Q: What does ωB97M-V/SMD//B3LYP-D4 give for Mo-O acid hydrolysis TS with H3O⁺ in water, MoO2(OH)-OMoO2OH cluster model of MoO3 (4 further explicit waters, etchant at 1 mol/L, hydrolysis; at this point: Mo-O breaks)?
A: The WBI(Mo–O_leaving) is 0.04, the charge of the central Mo in Knizia's intrinsic atomic orbital scheme is 1.92 e and the IAO charge q(O) of the leaving atom is -0.58 e.